Interstitial Ca in rutile GeO2 (P42/mnm) (in the lowest form on its migration path) was studied in DFT (r2SCAN) (remark: a rival form or path lies close; not checked against measurements), where its relaxation volume ΔV_rel of the +2 charge state, Fermi energy at the valence band edge equals 25.5 Å3 and its trace of the relaxation volume tensor for q = +2, EF at the CBM equals 41.9 Å3.
Within hybrid DFT (HSE06), Mg on Al's site next to Si on Al's site in θ-Al2O3 (C2/m) (in its lowest form at each charge) (remark: not checked against measurements) is found to have a relaxation volume in charge state 0 of 3.1 Å3, a biaxial strain coefficient of the formation energy, (001) plane, tensile strain positive, charge state q = 0 of -90 meV/% and a strain coefficient of the formation energy for uniaxial stress along [100], tension positive, charge state q = 0 of -31 meV/%.
Within hybrid DFT (HSE06), the strontium–nitrogen complex (SrHf–NO) in polar orthorhombic hafnium dioxide (Pca2_1, #29) (global-minimum configuration found for each charge state) (remark: not checked against measurements) is found to have a relaxation volume ΔV_rel of the +1 charge state, Fermi energy at the valence band edge of 18.3 Å3, a trace of the relaxation volume tensor for q = +1, EF at the CBM of 19.7 Å3, a biaxial strain coefficient of the formation energy ((001) plane, tensile strain positive) in charge state +1, Fermi energy at the valence-band maximum of -396 meV/% and a dE^f/dε under [100] uniaxial tension, charge state +1, EF = EV of -62 meV/%.
The germanium–beryllium complex (GeAl–BeAl) in wurtzite aluminium nitride (P6_3mc, #186) (global-minimum configuration found for each charge state) was studied in DD-r2SCAN (remark: not checked against measurements), where its relaxation volume ΔV_rel of the +1 charge state, Fermi energy at the valence band edge equals -1.3 Å3, its trace of the relaxation volume tensor for q = +1, EF at the CBM equals 5.7 Å3, its biaxial strain coefficient of the formation energy ((001) plane, tensile strain positive) in charge state +1, Fermi energy at the valence-band maximum equals 176 meV/%, its minimum ∂E_form/∂ε over orientations, uniaxial tension along [100] with lateral relaxation, charge state +1, Fermi level at Ev equals 60 meV/% and its max. dE_f/dε over orientations (uniaxial stress ∥ [100], tensile ε > 0, q = +1, EF = E_VBM) equals 66 meV/%.
Within DFT (r2SCAN), Au on Si's site next to C on Si's site in diamond cubic Si (Fd-3m) (in its lowest form at each charge) (remark: the spin is unsure) is found to have a relaxation volume ΔV_rel of the -1 charge state, Fermi energy at the valence band edge of -21.6 Å3, a trace of the relaxation volume tensor for q = -1, EF at the CBM of -18.7 Å3, a biaxial strain coefficient of the formation energy ((001) plane, tensile strain positive) in charge state -1, Fermi energy at the valence-band maximum of 165 meV/%, a minimum ∂E_form/∂ε over orientations, uniaxial tension along [110] with lateral relaxation, charge state -1, Fermi level at Ev of 37 meV/% and a max. dE_f/dε over orientations (uniaxial stress ∥ [110], tensile ε > 0, q = -1, EF = E_VBM) of 118 meV/%.
The potassium–zirconium complex (K_i–Zr_Si) in alpha-quartz silicon(IV) oxide (global-minimum configuration found for each charge state) was studied in DD-r2SCAN (remark: depends on the cell's size; not checked against measurements), where its relaxation volume ΔV_rel of the +1 charge state, Fermi energy at the valence band edge equals 50.5 Å3, its trace of the relaxation volume tensor for q = +1, EF at the CBM equals 71.1 Å3, its biaxial strain coefficient of the formation energy ((001) plane, tensile strain positive) in charge state +1, Fermi energy at the valence-band maximum equals -222 meV/%, its minimum ∂E_form/∂ε over orientations, uniaxial tension along [100] with lateral relaxation, charge state +1, Fermi level at Ev equals -138 meV/% and its max. dE_f/dε over orientations (uniaxial stress ∥ [100], tensile ε > 0, q = +1, EF = E_VBM) equals -10 meV/%.
Within DD-r2SCAN, the chlorine–carbon complex (ClC–CSi) in 4H-carborundum (global-minimum configuration found for each charge state) (remark: not checked against measurements) is found to have a relaxation volume ΔV_rel of the +2 charge state, Fermi energy at the valence band edge of 2.1 Å3, a trace of the relaxation volume tensor for q = +2, EF at the CBM of 3.1 Å3, a biaxial strain coefficient of the formation energy ((001) plane, tensile strain positive) in charge state +2, Fermi energy at the valence-band maximum of -179 meV/%, a minimum ∂E_form/∂ε over orientations, uniaxial tension along [100] with lateral relaxation, charge state +2, Fermi level at Ev of -115 meV/% and a max. dE_f/dε over orientations (uniaxial stress ∥ [100], tensile ε > 0, q = +2, EF = E_VBM) of 15 meV/%.
The germanium–fluorine complex (GeZr–FO) in monoclinic zirconium oxide (P2_1/c, #14) (global-minimum configuration found for each charge state) was studied in DD-r2SCAN (remark: not checked against measurements), where its relaxation volume ΔV_rel of the -1 charge state, Fermi energy at the valence band edge equals 9.6 Å3, its trace of the relaxation volume tensor for q = -1, EF at the CBM equals 9.3 Å3, its biaxial strain coefficient of the formation energy ((001) plane, tensile strain positive) in charge state -1, Fermi energy at the valence-band maximum equals -89 meV/% and its dE^f/dε under [100] uniaxial tension, charge state -1, EF = EV equals -88 meV/%.